HfTi₄SiN₂ (space group No. 187) | HSE12s | volume per atom 13 Å3/atom
Mg2Al (space group Pnma) | SevenNet-l3i5 (machine-learned potential) | formation energy 0.0 eV/atom
In₄NiPd (space group No. 123) | HSE | bulk modulus K 89 GPa
La2Cu2AlInGa4 (space group Pmm2), -1.5% biaxial strain in the (100) plane | MACE-MPA-0 (machine-learned potential) | E(ε) − E(0) 4.115 meV atom⁻¹ | mean in-plane normal stress in the tension-positive convention -2.226 GPa
Ti5C6 (space group Cmmm) | MACE-MPA-0 (machine-learned potential) | formation energy -0.2 eV/atom
Fe₂YGeP (space group No. 107) | HSE | theoretical band gap Eg 0.0 eV
Cu₄Co₂Ni₅ (space group No. 8) | r²SCAN | magnetization M 0.6 μ_B/atom
Ni₂Pd₂CoMn (space group No. 10), +1.5% strain applied along the [010] axis | GGA-PBEsol | first-shell Ni bond distance (max.) 2.931 Å | avg. transverse strain εT -0.520 %
Al₃MgBa (space group No. 119) | DFT-LDA | N(E) within ~0.2 eV of EF 0.354 states/eV per atom
MoBaSe₃ (space group No. 221) | rMS-RPBEl | N(E) within ~0.2 eV of EF 0.702 states/eV per atom
Al₇As₃Sb₄ (space group No. 160) | SevenNet-l3i5 (machine-learned potential) | frequency of the lowest Γ-point optical mode (negative values denote imaginary frequencies) 27.78 1/cm
α-O | HSE06+D3(BJ) | theoretical band gap Eg 4.1 eV
Ti₄Sn₃SrO₁₂ (space group No. 38), -0.5% strain applied along the [010] axis | GGA-PBEsol (remark: doubtful) | electron band mass 1.14 m0
Sn₂CoAuNi₈ (space group No. 156) | GGA-PBEsol | formation energy 0.0 eV/atom
Zr5MnRh4 (space group P4/mmm), on the lattice of Ti5MnRh4 | r²SCAN | N(E) within ~0.2 eV of EF 0.657 states/eV per atom
Ga₄Se₃S₂ (space group No. 12) | PET-OMat-S (machine-learned potential) | volume per atom 21 Å3/atom